Calculated properties

r²SCAN predicts that Ta8Al7 in P42/mnm has a density of states at the Fermi energy of 0.57 per eV per atom.